First-principles data

According to r²SCAN, Σ3 (111)[1-10] symmetric tilt grain boundary of CsCl-structured RuAl with substitutional Cu on Al sites (with 1.62 solute atoms per square nanometre) has a nearest-neighbour Cu–Ru spacing (minimum) of 2.63 Å, a nearest-neighbour Cu–Al spacing (minimum) of 3.12 Å, a Bader-analysis charge state of the copper solute (negative = electrons gained) of 0.08 e and a dilation normal to the GB plane relative to the clean GB of -0.01 Å.
At the r²SCAN level, Cu at the Σ7 (0001) twist grain boundary in hcp Ru (substituting for Ru, 0.75 solute atoms per nm²) shows a nearest-neighbour Cu–Ru spacing (minimum) of 2.46 Å, a Bader-analysis charge state of the copper solute (negative = electrons gained) of 0.05 e and a dilation normal to the GB plane relative to the clean GB of 0.00 Å.